## amorphous InGaZnO₄ with an amorphous Al₂O₃ overlayer, O vacancy with added Cl (charge +1; 2.1 Å into the amorphous Al2O3 from the interface; nearest its centre are Cl at 0.0 Å, Al at 2.2 Å and In at 2.6 Å) in a stack
PBEsol on HSE06 geometries results
remark: atoms' shifts narrowly missed their lab check; one small model of the interface; includes a wider rearrangement of the stack
initial-state ΔBE(Al 2p) due to the defect (single atom, higher ΔBE of 2 site types 3.2 Å from defect center): 0.61 eV
defect-induced initial-state O 1s core-level shift for one atom 3.3 Å from the defect center: 0.38 eV
defect-induced initial-state Ga 2p core-level shift for one atom 3.7 Å from the defect center: 0.24 eV

## amorphous Al₂O₃ sandwiched between W(110) electrodes with 6.2 additional O atoms/nm², Si on Al's site (3.1 Å into the amorphous Al2O3 from the electrode's outer plane; nearest its centre are Si at 0.0 Å, O at 1.6 Å and O at 1.6 Å) in a stack
PBEsol on r²SCAN geometries results
remark: atoms' shifts narrowly missed their lab check; one small model of the interface; the stack has a lower, rebuilt form; includes a wider rearrangement of the stack
defect-induced initial-state Al 2p core-level shift for one atom 3.4 Å from the defect center: 0.24 eV
defect-induced O 1s XPS binding energy shift in the initial-state approximation for the one atom of the lower-valued of 2 types located 3.4 Å from the center of the defect: 0.05 eV
initial-state ΔBE(O 1s) due to the defect (single atom, higher ΔBE of 2 site types 3.4 Å from defect center): 0.12 eV
defect-induced initial-state W 4f core-level shift for one atom 3.4 Å from the defect center: 0.11 eV

## Al2O3 on Al0.25Ga0.75N(0001), N vacancy with added F (charge 0; 0.6 Å into the Al0.25Ga0.75N from the interface at the Ga face (0001) of Al0.25Ga0.75N; nearest its centre are F at 0.0 Å, Al at 1.8 Å and Ga at 1.9 Å) in a stack
PBEsol on HSE06 geometries results
remark: atoms' shifts narrowly missed their lab check; one small model of the interface; the glass has partly ordered
defect-induced initial-state Al 2p core-level shift for one atom 1.8 Å from the defect center: 0.58 eV
defect-induced initial-state Ga 2p core-level shift for one atom 1.9 Å from the defect center: 0.48 eV
defect-induced initial-state O 1s core-level shift for one atom 2.4 Å from the defect center: -0.19 eV
defect-induced initial-state Ga 2p core-level shift for one atom 2.6 Å from the defect center: 0.00 eV
defect-induced initial-state O 1s core-level shift for one atom 2.7 Å from the defect center: -0.02 eV
defect-induced N 1s XPS binding energy shift in the initial-state approximation for the one atom of the lower-valued of 2 types located 2.7 Å from the center of the defect: -0.04 eV